Computed values

According to r²SCAN+rVV10, LiCl(100) (Fm-3m) on top of Rb2Se3(010) (Cmc2_1) has a work of separation per unit area of 0.315 J/m^2, a minimum distance across the interface d_min of 2.62 Å and an interfacial dipole of 0.896 eV.

At the r²SCAN+rVV10 level, CuAl(001) (C2/m) on top of NdS(100) (Fm-3m) shows a work of separation per unit area of 1.63 J/m^2, a minimum distance across the interface d_min of 2.38 Å and a ΔΦ (CuAl relative to NdS) of 2.00 eV.